Calculated properties

gaseous Mo(iPrCp)2H2⁺, doublet, cation of: dihydridobis(isopropylcyclopentadienyl)molybdenum
functional: ωB97X-D3(BJ)
largest H-Mo-iPrCp angle: 102 degrees
iPrCp-Mo-iPrCp angle: 152 degrees